Calculated properties

Within SOGGA, Mn₂NiIn₃ (P4/mmm, No. 123) is found to have an electronic density of states near the Fermi level (within about 0.2 eV) of 0.651 states/eV per atom, a spin polarization around the Fermi energy of -12.54 %, a largest local magnetic moment (spin contribution) of 3.009 μB, a magnetocrystalline anisotropy per atom (positive favours an easy axis over an easy plane) of 0.136 meV atom⁻¹, a volumetric magnetocrystalline anisotropy Kmc (positive for easy axis, negative for easy plane) of 1.376 MJ/m³ and an orbital magnetic moment of the most magnetic element of 0.018 μB. Within PET-OMat-S (machine-learned potential), NiIr2Si2 (P-3m1) is found to have a volume of 13.7 Å3/atom. Within GGA-PBEsol, RhAgNiAl₅ (P3m1, No. 156) (at 6 GPa) is found to have an electronic density of states near the Fermi level (within about 0.2 eV) of 0.218 states/eV per atom. BaCaSnAs₂ (Cmc2₁, No. 36) was studied in BLYP, where its theoretical direct band gap equals 0.778 eV.